We ran SevenNet-l3i5 (machine-learned potential) on Ce2Ni4InSi3 (#115) (remark: without LO-TO splitting) and found that its ω_max(Γ) is 373 1/cm.

We ran MACE-MPA-0 (machine-learned potential) on Mg2Zn3Se2O3 (P1) (remark: without LO-TO splitting) and found that its ω_max(Γ) is 462 1/cm.

When CaAgAl4Ge2 (#166) is calculated with PET-OMat-S (machine-learned potential) (remark: without LO-TO splitting), the ω_max(Γ) is 283 1/cm.

When Pd5Cu4Ge2Sb (#156) is calculated with PET-OMat-S (machine-learned potential) (remark: without LO-TO splitting), the ω_max(Γ) is 219 1/cm.

When WPt7 (I4/mmm) is calculated with GFN1-xTB (tight binding) (remark: without LO-TO splitting), the ω_max(Γ) is 151 1/cm.

When Ag2Cu5 (#15) is calculated with SevenNet-l3i5 (machine-learned potential) (remark: without LO-TO splitting), the ω_max(Γ) is 222 1/cm.

We ran PET-OMat-S (machine-learned potential) on BaSiS3 (C2/m) (remark: without LO-TO splitting) and found that its ω_max(Γ) is 568 1/cm.

When ScSiSe3 (#162) is calculated with rVV10 (remark: without LO-TO splitting), the ω_max(Γ) is 544 1/cm.

We ran GGA-PBEsol on VNiSi (P63/mmc) (remark: without LO-TO splitting) and found that its ω_max(Γ) is 410 1/cm.

When AuIn3P2Te2 (#115) is calculated with PBEsol+D3(BJ) (remark: without LO-TO splitting), the ω_max(Γ) is 310 1/cm.

We ran SevenNet-l3i5 (machine-learned potential) on AuInSn4 (#119) (remark: without LO-TO splitting) and found that its ω_max(Γ) is 141 1/cm.

When HfNb3CN2 (#44) is calculated with PET-OMAD-S (machine-learned potential) (remark: without LO-TO splitting), the ω_max(Γ) is 659 1/cm.